Computed values

Compound & Symmetry & Case & Functional & Remark & Result \\
\hline
SiO2 (amorphous, surface OH: 4.1 nm⁻²) & - & band of the scissor of CH2 bonded to C and N (mixed with the antisymmetric deformation of CH3 bonded to N; the higher in wavenumber of 2 such; 2 modes per cell) at the reacting site after the step O-H* + Hf(NEtMe)4 → O-Hf(NEtMe)3* + HNEtMe, 1.5 nm² cell & r2SCAN+rVV10 & such values missed their lab check in r2SCAN+rVV10; one small patch, and a learned potential made the glass; the product may have lower forms & harmonic wave number of the lowest-energy mode in the band 1507 cm⁻¹; ω_harm (highest mode of the band) 1512 cm⁻¹ \\
polar orthorhombic (Pca21) ZrO2 with Al on 3.12% of the cation sites and F on 1.56% of the anion sites & - & stress-free, one quasi-random Zr31AlO63F cell, uniform polarization reversal with the polar and spacer layers swapping roles & GGA-PBEsol & not checked against measurements; another path to the same state is lower & polarization reversal barrier 93.8 meV per formula unit \\
decomposition of surface-bound NH3 to surface-bound NH2 and H on Mo(110) with 1.7 coadsorbed (CH3)3CN per nm² & - & 1.75 nm² cell & r2SCAN+rVV10//rev-vdW-DF2 & not checked against measurements & reaction energy at infinite separation of the adsorbed species -1.09 eV \\
electron-impact dissociative attachment of C2F4 gas forming C2F3 and F⁻ & - & parent molecule: tetrafluoroethylene & r2SCAN-D4//ωB97X-D3(BJ) & not checked against measurements & thermochemical onset at 0 K 2.02 eV \\
amorphous In-Ga-Zn oxide (In:Ga:Zn = 1:3:6) & - & Zn atom (bonded to 4 O at 1.93 to 2.09 Å), defect-free, quenched sample 2 & HSE06 on r2SCAN geometries & such values missed their lab check; a learned potential made the glass & C_Q(⁶⁷Zn) 24.3 MHz \\
single Co atom on unsupported 1H-phase WSe2 monolayer with one substitutional O at an upper-face Se site & - & where it lands from above & r2SCAN+rVV10 & - & Q_B(Co) 0.42 e; Hirshfeld spin moment of Co 2.41 Bohr magnetons; total magnetisation 3 Bohr magnetons; minimum Co–O distance 2.02 angstrom; minimum Co–Se distance 2.41 angstrom; minimum Co–W distance 2.66 angstrom \\
bare (110) face of tungsten & - & SiH3(NSi2H6) adsorbed, 1.13 nm² cell, gas at 10 Pa & transition-state theory on optB88-vdW//r2SCAN+rVV10 & not checked against measurements & lg θ_eq for molecular adsorption at 250 °C, with no reactions considered 0.0 \\
H adsorbed on Rh(110) & - & 1.6 H atoms/nm², most stable site & rev-vdW-DF2 & - & H vibrational frequency (lowest of three modes, frozen lattice) 248 cm⁻¹; second lowest of the three H normal-mode frequencies in a rigid host 1115 cm⁻¹; frequency ν of the stiffest of the three localized H modes with the host held fixed 1235 cm⁻¹ \\
graphite(0001) surface & - & one impact of a neutral 14 eV Ar atom, incident at 45° from the normal, on a line that passes 1.42 Å from C at the top and 0.43 Å from C at the top, slab at 0 K, depths below the host's highest atom, negative above it & r2SCAN molecular dynamics & one trajectory, not a mean & shortest projectile–atom distance in the 1.3 fs snapshot 3.47 angstrom; shortest projectile–atom distance in the 9.2 fs snapshot 2.93 angstrom; shortest projectile–atom distance in the 17.2 fs snapshot 2.41 angstrom; shortest projectile–atom distance in the 25.7 fs snapshot 2.09 angstrom; shortest projectile–atom distance in the 31.5 fs snapshot 2.10 angstrom; shortest projectile–atom distance in the 35.7 fs snapshot 2.04 angstrom \\
amorphous InGaZnO4 quenched at 270 K/ps & - & O atom (bonded to 4 Zn; 2.74 Å from the defect) at an O vacancy holding two H (charge +2; as one H on metal and a hydroxyl; the missing O was bonded to 2 In and 1 Ga; nearest metals Ga at 1.8 Å, In at 2.4 Å, Zn at 2.9 Å, In at 3.0 Å and In at 3.7 Å) & LAK on r2SCAN geometries & such values missed their lab check; a learned potential made the glass & ¹⁷O C_Q -1.96 MHz \\
AlN (wurtzite), Zn content 16.7% and Si content 16.7% of cation sites & - & (0001) film at 0% biaxial strain, one quasi-random Al32Zn8Si8N48 cell & r2SCAN+rVV10 & - & effective coordination of N atoms 3.7; average bond length l_av of N 1.867 angstrom \\
In2O3:Ta (Ia-3, [Ta] = 9.5×10²⁰ cm⁻³, 3.12% of In sites) & - & periodic array of neutral dopants, site beside 6 O, at the undoped r2SCAN lattice, site symmetry 2 & r²SCAN & the same calculation in HSE06 missed its lab check; another form is close in energy, and other methods may prefer it & relative change in optical effective mass due to spin-orbit coupling for the undoped host with rigid bands at the same electron density 0.0 % \\
ZnO in the flat-layer P6_3/mmc-type hexagonal structure (planarity imposed), 25% of cation sites occupied by Mg & - & stress-free, one quasi-random Zn36Mg12O48 cell & GGA-PBEsol & not checked against measurements & energy relative to the wurtzite phase 73.1 meV per formula unit \\
TaSi2 (tantalum disilicide) & P6222 & substitutional copper impurity at the tantalum site (Cu_{Ta}) & r²SCAN & - & net Bader charge of copper -0.01 e; magnetic moment on the Cu atom 0.0 Bohr magnetons; defect relaxation volume -1.0 Å³; minimum Cu-Si distance 2.42 angstrom; minimum Cu-Ta distance 2.94 angstrom \\
the gas-phase dissociative ionization e⁻ + Mn(allyl) → Mn⁺ + allyl + 2 e⁻ & - & - & B2GP-PLYP-D3(BJ)//ωB97X-D3(BJ) & not checked against measurements & thermochemical onset at 0 K 8.32 eV \\
diamond cubic elemental silicon & Fd-3m & substitutional silver (Ag_{Si}), charge -2, spin 1/2, about C1 symmetry, nucleus: Si with 4 Si at 2.35 to 2.36 Å, 3.84 Å from the atom with the most spin & PBEsol on HSE06 geometries & - & site spin magnetisation (Voronoi-cell integration) 0.019 electrons \\
L10 TiGa & - & r2SCAN structure & HSE & - & ρ₀λ product along a (constant mean free path approximation) 9.12 ×10⁻¹⁶ Ω m²; resistivity–mean free path product for transport along c, constant-λ approximation 13.2 ×10⁻¹⁶ Ω m²; ρ_0λ from the directionally averaged conductivity in the constant-mean-free-path approximation 10.2 ×10⁻¹⁶ Ω m² \\
m-hafnium(IV) oxide & - & substitutional niobium impurity at the hafnium site (Nb_{Hf}), charge -1, spin 1, about C1 symmetry, nucleus: Hf with 7 O at 2.06 to 2.25 Å, 3.38 Å from the atom with the most spin & HSE & - & site spin magnetisation (Voronoi-cell integration) 0.012 electrons; d-orbital spin population in the atom's PAW sphere 0.009 electrons \\
TaCl4⁻ + SiH3O channel of dissociative attachment to TaCl4(OSiH3) in the gas phase & - & - & B2GP-PLYP-D3(BJ)//ωB97X-D3(BJ) & not checked against measurements; a ground state's spin is unsure & thermochemical onset at 0 K 3.20 eV \\
Sc on the Al site at the coincidence interface between Al3Sc(111) and N-terminated TiN(111) & - & one antisite atom per 0.87 nm², matched at 1:4 surface cells, rotated by 0°, TiN strained by -3.4% and -3.4% & GGA-PBEsol & the same calculation in r2SCAN missed its lab check; an idealized interface, with no sites tried inside the TiN; the conductor would break within itself first & Rice–Wang ΔW_sep per antisite atom, antisite on the TiN fracture surface (negative = embrittling) -3.44 eV \\
fluorinated hexagonal La2O3(0001), with 15.0 F per nm² & - & surface F atom (bonded to 2 La; 0.1 Å below the surface's top heavy atom; one of 3 alike) & r2SCAN ΔSCF on r2SCAN+rVV10 geometries & its lab check passed, but had no case like this; one of several forms of this termination; the surface is metastable, as it has a lower form; a little less sure, as it converged slowly & F 1s binding energy (referenced to the vacuum level, calibrated to one measured line) 689.51 eV \\
Ru (elemental ruthenium) & P63/mmc & free-standing [2-1-10] nanowire (d = 1.21 nm), 23 atoms per repeat & PBEsol on rescaled r2SCAN geometries & not checked against measurements & excess energy with respect to bulk at 0 K 0.960 eV atom⁻¹; excess energy normalized by the nominal surface area at 0 K 3.48 J m⁻² \\
Li2PtIn & F-43m & r2SCAN structure & GGA-PBEsol & - & average Fermi velocity 9.49 ×10⁵ m/s \\
non-polar orthorhombic (Pbcn) HfO2 with Ti on 25% of the cation sites & - & stress-free, one quasi-random Hf24Ti8O64 cell & GGA-PBEsol & not checked against measurements & total energy relative to the ferroelectric orthorhombic phase (Pca21) -10.7 meV per formula unit \\